First-principles data

| formula | system | theory | remark | ²H quadrupole coupling constant C_Q [MHz] | electric-field-gradient (EFG) asymmetry η |
|---|---|---|---|---|---|
| amorphous GaZnO_x (Ga/Zn = 1/1) | H atom (neighbours Ga at 1.65 Å (which has 3 O), Zn at 1.84 Å (3 O); nearest O at 2.63 and 2.71 Å) at an O vacancy holding one H (charge -1; as H on metal; the missing O was bonded to 2 Ga and 2 Zn; nearest metals Ga at 1.7 Å, Zn at 2.1 Å, Ga at 2.3 Å, Zn at 2.4 Å and Zn at 2.8 Å) | HSE06 on r2SCAN geometries | such values missed their lab check, which had only other elements; a learned potential made the glass; it may ionize in a larger cell; metals trap two of the electrons | 0.067 | 0.32 |